Computed values

AgPt5 (P4/mmm), on the lattice of AgAl5
functional: GGA-PBEsol
resistivity ρ at 300 K: 18.5 μΩ·cm

YCuZn (C2/m)
functional: r²SCAN
resistivity ρ at 300 K: 35.0 μΩ·cm

Ti3TaAl2C2 (P3m1), on the lattice of Ti3TaIn2C2
functional: GGA-PBEsol
resistivity ρ at 300 K: 26.6 μΩ·cm

TaRuRhCu (Pmmm)
functional: GGA-PBEsol
resistivity ρ at 300 K: 26.0 μΩ·cm

PdAuNiSn (P3m1), on the lattice of InAuNiSn
functional: GGA-PBEsol
resistivity ρ at 300 K: 18.5 μΩ·cm

Y4SbS3 (Cmmm)
functional: r²SCAN
resistivity ρ at 300 K: 48.4 μΩ·cm

Au3Zn (P-6m2)
functional: GGA-PBEsol
resistivity ρ at 300 K: 7.5 μΩ·cm

Mg2GaSi (Amm2)
functional: GGA-PBEsol
resistivity ρ at 300 K: 14.5 μΩ·cm